DFT results

formula; system; functional; remark; result
wurtzite ZnO with Mg on 16.7% of the cation sites; (0001) film at +2% biaxial strain, one quasi-random Zn40Mg8O48 cell, single domain; DFT-r2SCAN; not checked against measurements; "stiffness matrix element C11 201 GPa; stiffness matrix element C12 114 GPa; stiffness matrix element C13 104 GPa; stiffness matrix element C33 166 GPa; stiffness matrix element C44 46 GPa"
migration of the N atom deeper into Rh at its (100) surface; 1.7 N atoms/nm², from its most stable site up to 2.15 Å deep to that 2.15 to 4.3 Å deep; RPBE on rescaled rev-vdW-DF2 geometries; -; overall classical barrier height (ZPE excluded) 1.85 eV
wurtzite AlN with 25% Sb on the cation sublattice; stress-free, one quasi-random Al36Sb12N48 cell; DFT-PBEsol; the same calculation in r2SCAN+rVV10 missed its lab check; kt² 0.1 %
SiH2CH2CHCH2* → CH2CHCH2* + SiH2* on Si-terminated NiSi2(111); -; harmonic transition-state theory on rev-vdW-DF2; "this method missed its lab check on barriers; no saddle, as the path falls straight to the products"; "decadic logarithm of the forward rate coefficient in s⁻¹ at 200 °C 3.6; decadic logarithm of the forward rate coefficient in s⁻¹ at 300 °C 5.4; decadic logarithm of the forward rate coefficient in s⁻¹ at 400 °C 6.7; log10 of the site-normalized backward rate constant in s⁻¹ at unit coverages, 300 °C 7.6"